Simulation summary

Q: What does r²SCAN give for CaCu2VS4 (I-42m) (at 3 GPa)?
A: The net magnetic moment is 0.12 μB per atom.

Task: estimate the HSE result for tetragonal In₂O₂Te (I4/mmm, No. 139) (remark: without LO-TO splitting).
Answer: highest zone-center phonon frequency 560 cm⁻¹

Task: estimate the rev-vdW-DF2 result for 1T-molybdenum disulfide (at 2 GPa).
Answer: density of states within about 0.2 eV of the Fermi level 0.433 states/eV per atom and mean Fermi velocity 3.904 10⁵ m/s

Q: What does r²SCAN give for tetragonal SrNiCoSn₂ (P4/nmm, No. 129) (-1% biaxial strain in the (001) plane)?
A: The lattice constant a is 4.482 Å, the lattice constant c is 10.20 Å, the density is 7.175 g/cm³, the mean distance to the nearest neighbour is 2.720 Å, the shortest distance from Ni to its first shell of neighbours is 2.558 Å and the longest distance from Ni to its first shell of neighbours is 2.558 Å.